DFT results

Calculations on the reaction WF6 → WF5* + F* (dissociative adsorption) on fully dehydroxylated α-quartz SiO2(0001) surface terminated by siloxane bridges (1.44 nm² cell) with HSE06-D3(BJ)//r2SCAN+rVV10 with a ωB97M-V cluster correction (remark: r2SCAN+rVV10 missed its lab check on barriers; may be largely strain) yield an energy barrier relative to the adsorbed reactants of 2.64 eV, a TS energy relative to isolated reactants of 2.31 eV and an effective activation barrier E_eff (maximum height of any state above any preceding state) of 2.64 eV.